Simulation summary

We ran r2SCAN+U on SrAcVO4 (I4mm) and found that its O 2p orbital occupancy per atom is 5.0 and its occupied O 2p band center relative to the valence band maximum is -3.61 eV.

We ran r2SCAN+rVV10 on C6H8N4O2 (P21/c) and found that its C 2p orbital occupancy per atom is 2.3, its occupied C 2p band center relative to the valence band maximum is -6.71 eV, its H 1s orbital occupancy per atom is 0.5, its occupied H 1s band center relative to the valence band maximum is -8.44 eV, its O 2p orbital occupancy per atom is 4.6 and its occupied O 2p band center relative to the valence band maximum is -4.46 eV.

We ran r2SCAN on SrZr(PO4)2 (C2/m) and found that its Zr 4d orbital occupancy per atom is 1.7, its occupied Zr 4d band center relative to the valence band maximum is -4.04 eV, its P 3p orbital occupancy per atom is 1.0, its occupied P 3p band center relative to the valence band maximum is -4.85 eV, its O 2p orbital occupancy per atom is 5.0 and its occupied O 2p band center relative to the valence band maximum is -2.61 eV.

When RbCdRhF6 (Imma) is calculated with r2SCAN, the Rb 4p orbital occupancy per atom is 6.0, the occupied Rb 4p band center relative to the valence band maximum is -9.67 eV, the Cd 4d orbital occupancy per atom is 9.9, the occupied Cd 4d band center relative to the valence band maximum is -6.59 eV, the Rh 4d orbital occupancy per atom is 7.0 and the occupied Rh 4d band center relative to the valence band maximum is -1.94 eV.

We ran r2SCAN on Ca6Ag2Ga (Fmmm) and found that its Ag 4d orbital occupancy per atom is 9.9, its Ag 4d-band center vs. E_F (occupied states) is -4.97 eV, its Ga 4s orbital occupancy per atom is 1.7, its Ga 4s-band center vs. E_F (occupied states) is -5.74 eV, its Ga 4p orbital occupancy per atom is 3.6 and its Ga 4p-band center vs. E_F (occupied states) is -1.17 eV.

When Ba2Pt6GeAs (R-3m) is calculated with r2SCAN, the Ba 5p orbital occupancy per atom is 6.0, the Ba 5p-band center vs. E_F (occupied states) is -13.58 eV, the Pt 5d orbital occupancy per atom is 9.1, the Pt 5d-band center vs. E_F (occupied states) is -3.22 eV, the Ge 4s orbital occupancy per atom is 1.4 and the Ge 4s-band center vs. E_F (occupied states) is -10.06 eV.

We ran r2SCAN on Cu4CrTe4 (I-42m) and found that its Cu 3d orbital occupancy per atom is 9.8, its Cu 3d-band center vs. E_F (occupied states) is -2.65 eV, its Cr 3d orbital occupancy per atom is 5.0, its Cr 3d-band center vs. E_F (occupied states) is -1.85 eV, its Te 5s orbital occupancy per atom is 1.8 and its Te 5s-band center vs. E_F (occupied states) is -11.65 eV.

When Eu2BiNbO6 (C2/m) is calculated with r2SCAN, the Bi 6p orbital occupancy per atom is 1.3, the occupied Bi 6p band center relative to the valence band maximum is -6.78 eV, the Nb 4d orbital occupancy per atom is 2.5, the occupied Nb 4d band center relative to the valence band maximum is -6.54 eV, the O 2p orbital occupancy per atom is 4.8 and the occupied O 2p band center relative to the valence band maximum is -5.24 eV.

When BaMgIn2 (R-3m) is calculated with r2SCAN, the Ba 5p orbital occupancy per atom is 6.0, the Ba 5p-band center vs. E_F (occupied states) is -13.98 eV, the In 5s orbital occupancy per atom is 1.5, the In 5s-band center vs. E_F (occupied states) is -5.14 eV, the In 5p orbital occupancy per atom is 2.8 and the In 5p-band center vs. E_F (occupied states) is -1.83 eV.

When Hf2TaGa2 (P4/mbm) is calculated with r2SCAN, the Hf 5d orbital occupancy per atom is 3.1, the Hf 5d-band center vs. E_F (occupied states) is -1.77 eV, the Ta 5d orbital occupancy per atom is 3.9, the Ta 5d-band center vs. E_F (occupied states) is -1.33 eV, the Ga 4s orbital occupancy per atom is 1.0 and the Ga 4s-band center vs. E_F (occupied states) is -6.85 eV.

When BaTeO3 (P21/c) is calculated with r2SCAN, the Ba 5p orbital occupancy per atom is 5.9, the occupied Ba 5p band center relative to the valence band maximum is -10.34 eV, the Te 5s orbital occupancy per atom is 1.2, the occupied Te 5s band center relative to the valence band maximum is -7.60 eV, the Te 5p orbital occupancy per atom is 2.0 and the occupied Te 5p band center relative to the valence band maximum is -3.58 eV.

When Fe2Co13 (P-1) is calculated with r2SCAN, the Fe 3d orbital occupancy per atom is 6.7, the Fe 3d-band center vs. E_F (occupied states) is -3.02 eV, the Co 3d orbital occupancy per atom is 7.8 and the Co 3d-band center vs. E_F (occupied states) is -2.88 eV.